First-principles data

NaAgV2O4F4 [P2/c]
functional: HSE06
computed maximum gap around the Fermi energy: 3.620 eV
computed HOMO-LUMO gap: 3.620 eV